Calculated properties

r2SCAN gives MgTi2TaO6 (space group R3) (+0.8% biaxial strain in the (0001) plane) an energy relative to the unstrained cell of 1.018 meV/atom and a mean in-plane stress, positive in tension of 2.335 GPa.

r2SCAN gives La3Ni2Sn7 (space group No. 65) (-2.4% uniaxial strain along [010], other dimensions held) (remark: doubtful) an energy relative to the unstrained cell of 6.707 meV/atom.

r2SCAN gives Mg2Si (space group No. 225) (+2.4% uniaxial strain along [111]) an energy relative to the unstrained cell of 4.273 meV/atom and a uniaxial stress, positive in tension of 2.649 GPa.

PET-MAD-S 1.6 (machine-learned potential) gives CuNiO2 (space group No. 98) (+2% biaxial strain in the (100) plane) an energy relative to the unstrained cell of 6.189 meV/atom and a mean in-plane stress, positive in tension of 4.731 GPa.

PET-OMat-S (machine-learned potential) predicts that HfFe6Ge6 (space group No. 191) (-2.4% biaxial strain in the (10-10) plane) has an energy relative to the unstrained cell of 11.96 meV/atom and a mean in-plane stress, positive in tension of -6.107 GPa.

rMS-RPBEl predicts that Al3B4P5As2 (space group No. 44) (-0.75% biaxial strain in the (010) plane) has an energy relative to the unstrained cell of 1.474 meV/atom and a mean in-plane stress, positive in tension of -1.854 GPa.

PET-MAD-S 1.6 (machine-learned potential) gives Nb6Cr (space group No. 12) (+2% biaxial strain in the (010) plane) an energy relative to the unstrained cell of 8.987 meV/atom and a mean in-plane stress, positive in tension of 4.171 GPa.

MACE-MPA-0 (machine-learned potential) gives ZrTi2MoZn2 (space group No. 65) (-1.5% uniaxial strain along [001]) an energy relative to the unstrained cell of 1.434 meV/atom and a uniaxial stress, positive in tension of -1.814 GPa.

PET-OMat-S (machine-learned potential) gives MoAs2 (space group No. 36) (-1% biaxial strain in the (001) plane) an energy relative to the unstrained cell of 2.843 meV/atom and a mean in-plane stress, positive in tension of -2.733 GPa.

rev-vdW-DF2 predicts that HfZr3S8 (space group No. 12) (+5.4% shear strain between [010] and [100]) has an energy relative to the unstrained cell of 3.185 meV/atom and a shear stress of 0.831 GPa.

MACE-MPA-0 (machine-learned potential) predicts that Ti2Co3NiSiGe3 (space group P1) (+2% uniaxial strain along [100]) has an energy relative to the unstrained cell of 3.740 meV/atom and a uniaxial stress, positive in tension of 4.112 GPa.

r2SCAN predicts that Y2Au3Si (space group No. 25) (+1.5% biaxial strain in the (100) plane, other dimensions held) (remark: doubtful) has an energy relative to the unstrained cell of 9.185 meV/atom.

HSE06 gives TaMo15 (space group No. 221) (+1% biaxial strain in the (001) plane) (remark: doubtful) an energy relative to the unstrained cell of 5.584 meV/atom.

MACE-MPA-0 (machine-learned potential) predicts that hexagonal Mn3Ge (space group No. 194) (+1.5% uniaxial strain along [0001], other dimensions held) has an energy relative to the unstrained cell of 1.858 meV/atom and a uniaxial stress, positive in tension of 3.264 GPa.

PET-MAD-S 1.6 (machine-learned potential) gives MoPd7 (space group No. 139) (-2.25% biaxial strain in the (100) plane) an energy relative to the unstrained cell of 11.06 meV/atom and a mean in-plane stress, positive in tension of -5.633 GPa.

PET-OMat-S (machine-learned potential) gives FePt3 (space group No. 139) (+0.75% biaxial strain in the (001) plane) an energy relative to the unstrained cell of 1.057 meV/atom and a mean in-plane stress, positive in tension of 1.526 GPa.